First-principles data

Task: estimate the RPBE//rev-vdW-DF2 result for cyclo[C(CH2CH3)(O)CHCHCHCHCH]* → CH3CH2C(O)CHCHCHCHCH* on Mo(110) (remark: not checked against measurements).
Answer: reaction energy with each species adsorbed separately -0.46 eV